compound & case & theory & remark & result \\
\hline
α-cristobalite SiO2(101) with 4.9 single silanols per nm² & band of the O-H stretch of hydrogen-bonded OH bonded to Si (the highest in wavenumber of 3 such; one mode per cell) at the reacting site after the step O-H* + Si(nPr)(OMe)3 → O-Si(OMe)3* + C3H8, 1.6 nm² cell & r2SCAN+rVV10 & not checked against measurements; the product may have lower forms & I$_{IR}$ per cell (E ⊥ surface) 11 km/mol \\
pristine Al(111) slab & band of the Al-C stretch of CH3 bonded to Al (one mode per cell) at the reacting site after the step SiMe3* → SiMe2* + Me* (earlier: SiMe3(NMe2) dissociates at its bond to NMe2), 1.1 nm² cell & rev-vdW-DF2 & not checked against measurements; the product may have lower forms & I$_{IR}$ per cell (E ⊥ surface) 2.4 km/mol \\
amorphous InGaZnO4 with 6.9 OH per nm² & band of the Hf-Cl stretch of Cl bonded to Hf (one mode per cell) at the reacting site after the step O-H* + O-HfCl3* → (O)2HfCl2* + HCl (earlier: HfCl4 binds at O-H and loses Cl as HCl), 1.2 nm² cell & DFT (PBEsol) & not checked against measurements; one small patch, and a learned potential made the glass; the product may have lower forms; less sure, as it couples to atoms that were held; rough, from few k-points & in-plane IR intensity per cell (x + y) 14 km/mol \\
otherwise H-terminated Si(110) & band of the rock of GeH3 bonded to Si (mixed with the motion of the slab's own bonds; 2 modes per cell) at the reacting site after the step GeH4(g) → GeH3* + H* (at two bonded surface atoms (bare Si and bare Si)), 1.3 nm² cell & r2SCAN+rVV10 & not checked against measurements; the product may have lower forms & I$_{IR}$ per cell (E ⊥ surface) 1.2 km/mol \\
amorphous Si3N4 with 4.3 NH2 and 4.3 NH per nm² & band of the torsion of NH2 bonded to Si (mixed with the wag of NH2 bonded to Si; one mode per cell) at the reacting site after the step N-H* + HfCl4 → N-HfCl3* + HCl, 1.2 nm² cell & DFT (PBEsol) & not checked against measurements; one small patch, and a learned potential made the glass; the product may have lower forms; less sure, as it couples to atoms that were held & I$_{IR}$ per cell (E ⊥ surface) 0.6 km/mol \\
pristine Ir(111) slab & band of the skeletal bend at C bonded to three Ir and O (mixed with the antisymmetric Ir-C stretch of C bonded to three Ir and O; skeletal bend at Ir bonded to C and 9 Ir; one mode per cell) at the reacting site after the step CoCp(CO)2 → Co(C5H5)(CO)* + CO*, 1.0 nm² cell & rev-vdW-DF2 & not checked against measurements; the product may have lower forms & I$_{IR}$ per cell (E ⊥ surface) 0.1 km/mol \\
otherwise clean Si0.75Ge0.25(001)-2×1 & band of the Si-H stretch of SiH bonded to three Si (one mode per cell) at the reacting site before the step Cl* + H* → HCl(g) (at neighbouring atoms of two dimers in one row (Si-Cl and Si-H)), 2.4 nm² cell & DFT (PBEsol) & not checked against measurements & I$_{IR}$ per cell (E ⊥ surface) 8.4 km/mol \\
pristine Ru(0001) slab & band of the antisymmetric deformation of CH3 bonded to C (mixed with the C-O stretch of O bonded to C and Ru; bend of CH bonded to two C and Ru; the 2nd highest in wavenumber of 3 such; one mode per cell) at the reacting site after the step Cu(acac)2 → Cu(acac)* + acac*, 1.0 nm² cell & r2SCAN+rVV10 & not checked against measurements; the product may have lower forms & I$_{IR}$ per cell (E ⊥ surface) 0.1 km/mol \\
HfO$_2$($\bar{1}$11) (monoclinic, clean surface) & band of the antisymmetric N-C stretch of CH3 bonded to N (mixed with the rock of CH3 bonded to N; the lower in wavenumber of 2 such; one mode per cell) at the reacting site after the step SiMe2(NMe2)2 → SiMe2(NMe2)* + NMe2*, 1.3 nm² cell & rev-vdW-DF2 & not checked against measurements; the product may have lower forms & I$_{IR}$ per cell (E ⊥ surface) 0.0 km/mol \\
bare InAs(110) & band of the umbrella of CH3 bonded to N (mixed with the antisymmetric deformation of CH3 bonded to Si; 2 modes per cell) at the reacting site after the step SiMe3(NMe2) → SiMe3* + NMe2*, 1.6 nm² cell & rev-vdW-DF2 & not checked against measurements; the product may have lower forms & I$_{IR}$ per cell (E ⊥ surface) 5.1 km/mol \\
clean Si0.25Ge0.75(001)-2×1 & band of the Si-B stretch of BH2 bonded to Si (one mode per cell) at the reacting site after the step BH3(g) → BH2* + H* (at the two atoms of one dimer (bare Si and bare Si)), 2.5 nm² cell & r2SCAN+rVV10 & not checked against measurements; the product may have lower forms & I$_{IR}$ per cell (E ⊥ surface) 0.8 km/mol \\